| Compound | Space group | Functional | Result |
|---|---|---|---|
| BaCe2NpN5 | Immm | DFT-r2SCAN | electron effective mass along a 9.8 m0 |
| Mg4ZrN4 | P-1 | DFT-r2SCAN | effective electron mass along a direction 35° from [010] 0.30 m0; electron effective mass along a direction 23° from [100] 0.34 m0; electron effective mass me* at 34° from the (001) normal 0.64 m0 |
| BaYMnO4 | Pnma | r²SCAN+U | electron m* (∥ b) 0.56 m0; me* along c 6.8 m0 |
| SmMoO4F | P21/c | DFT-r2SCAN | electron mass in a direction 5° away from the perpendicular to the b–c plane 2.3 m0; electron effective mass at 5° from the c axis 2.5 m0; electron m* (∥ b) 33 m0 |